r²SCAN run on HfZrAs₃Se in Cmm2, Si replacing As (Si_As) (5-fold site), +3% biaxial strain in the (110) plane (indexed on the ordered cell), 1 in 12 (remark: doubtful: it includes the strain energy of another functional's geometry) finished: substitution energy = 1.69 eV
PBE run on AlGaO3 in R3c, (11-20) surface, 9.7 Å film finished: ionization potential = 7.06 eV
PBE run on Au₄N₃F₃ in C2, (100) surface, 9.0 Å thin film finished: ionization potential = 6.03 eV
PBE run on BaPbHf₂O₆ in P4/mmm finished: volume = 14.5 Å³/atom
HSE06 run on theta-Al₂O₃, (100) surface, 5.8 Å thin film finished: calculated band gap = 5.86 eV [expt.: bulk Al2O3 (θ, C2/m): band gap = 7.4 eV]
PBEsol run on LiNi2Tl in P63/mmc, Ag substituting for Li, 1 in 6 finished: density of states within about 0.4 eV of the Fermi level = 0.738 states/eV per atom
PBEsol run on Hf₂ZrSe₄S₂, free-standing 2D crystal finished: energy of mixing from Hf2ZrSe6 and Hf2ZrS6 as such sheets = -0.457 meV/atom
PBE run on CuPt-ordered In₀.₅Al₀.₅P in R3m, (112̄0) surface, 6.1 Å thin film finished: mean distance to the nearest neighbour = 2.405 Å, distance between the film's outermost nuclei = 4.654 Å, shortest distance between two atoms = 2.342 Å